Calculated properties

wurtzite-stannite HgAg2GeS4 was studied in DFT-PBEsol, where its E_form equals -0.25 eV per atom. Within r²SCAN+SOC, PbTh (R-3m, #166) is found to have an E_form of -0.30 eV per atom. BeLiNaGeSe4 (I-4, #82) (uniaxial strain ∥ [001]: +0.5%) was studied in SCAN0, where its computed electronic band gap equals 3.95 eV. Within MACE-MPA-0 (machine-learned potential), lutetium hafnate (C2/m, #12) is found to have an E_form of -3.72 eV per atom. ordered In0.625Ga0.375Te0.5Se0.5 (P3m1, #156) (at 4 GPa) was studied in HSE06+D3, where its volume equals 27.5 A^3/atom. Within SCAN+rVV10, rhenium triboride (R-3m, #166) is found to have a volume of 9.0 A^3/atom. Within DFT (r2SCAN), Zr5Te4 (I4/m) (+3% uniaxial strain along [100]) is found to have a computed electronic band gap of 0.00 eV. Within RPA@r²SCAN, Ti3TaP2 (I4mm, #107) is found to have an E_form of -0.94 eV per atom. Ir2SrSi2 (I4/mmm, #139) was studied in PET-OMAD-S (machine-learned potential), where its lowest q = 0 optical phonon frequency ν_opt (minus sign if imaginary) equals 130.1 cm-1. Within rSCAN, InHg2RbTe4 (I222, #23) is found to have a computed electronic band gap of 1.59 eV. Within PBEsol+DMFT, Ti6Cd2C (Fm-3m) (on the lattice of Ti6Al2C) is found to have a maximum long-time d-shell magnetic moment in the paramagnetic phase of 0.270 μB, a largest instantaneous d-electron local moment of 1.675 μB and a mass enhancement factor of 1.270. Pt7Si (Fm-3m, #225) was studied in PET-OMAD-S (machine-learned potential), where its E_form equals -0.18 eV per atom.